DFT (r2SCAN) predicts that NaPO2F2 (P-1) has an E_form of -2.7 eV per atom. DFT (r2SCAN) predicts that ScRhAs (Pnma) has a reflectance at a wavelength of 450 nm of 49 %, a reflectance at a wavelength of 550 nm of 45 %, a reflectance at a wavelength of 633 nm of 47 % and a reflectance at a wavelength of 650 nm of 48 %.